DFT results

Task: estimate the r²SCAN result for the (110) surface of MgRuNiAl (space group F-43m) (8.4 Å film) (remark: doubtful).
Answer: density of states within about 0.2 eV of the Fermi energy 0.704 states/eV per atom

Q: What does SOGGA give for the (010) surface plane of barium calcium silver sulfide (Ba2CaAg2S4) (space group C2/m, #12) (t_film = 8.1 Å)?
A: The electron affinity χ is 2.78 eV.

Task: estimate the vdW-DF2 result for calcium copper arsenide (CaCu2As2) (space group P-3m1, #164).
Answer: density of states within about 0.4 eV of the Fermi energy 0.656 states/eV per atom

Q: What does r²SCAN give for the (110) surface plane of tetragonal germanium monophosphide (t_film = 7.5 Å)?
A: The work function φ is 4.68 eV.

Q: What does GGA-PBEsol give for the Mg-Sc-Pd compound MgSc3Pd2 (space group P4/mmm, #123)?
A: The formation energy from the elements is -0.60 eV/atom.

Q: What does r²SCAN give for a neutral Ti-on-Nb antisite in TiNbRu2 (space group P4/mmm) (32-atom cell)?
A: The density of states within about 0.4 eV of the Fermi energy is 0.674 states/eV per atom.

Task: estimate the r2SCAN+rVV10 result for the (11-20) surface plane of Co-Cu-Al compound CoCu2Al3 (space group P3m1, #156) (t_film = 4.1 Å).
Answer: work function φ 4.33 eV

Task: estimate the HSE result for neutral antisite Bi on the Sr sublattice in Sr-Au-Bi compound Sr4Au3Bi (space group I4/mmm, #139) (32 atoms/cell).
Answer: density of states within about 0.4 eV of the Fermi energy 0.355 states/eV per atom

Task: estimate the DFT-LDA result for Sb substituting for Si in CsKSiH6 (space group F-43m) (1 in 8) (remark: doubtful).
Answer: total magnetic moment per cell 0.218 μB and max. atomic spin moment ms 0.026 μB

Q: What does GGA-PBEsol give for vanadium molybdenum phosphide (VMoP2) (space group P-3m1, #164)?
A: The elastic stiffness constant C13 is 160.0 GPa, the elastic stiffness constant C33 is 456.6 GPa, the elastic stiffness constant C44 is 239.3 GPa, the ν_VRH is 0.213, the longitudinal wave speed cL in a polycrystal is 8.044 km s⁻¹ and the polycrystalline shear wave velocity is 4.859 km s⁻¹.

Q: What does mBEEF give for the (010) surface plane of ClCsO2Rb (space group Cm, #8) (t_film = 9.7 Å)?
A: The density of states within about 0.2 eV of the Fermi energy is 1.405 states/eV per atom.

Q: What does HSE give for a neutral Cs vacancy in cesium nickel fluoride (CsNi2F6) (space group I4_1/amd, #141) (36-atom supercell, referenced to the pure elements) (remark: doubtful: it includes the strain energy of another functional's geometry)?
A: The energy of formation is 5.94 eV.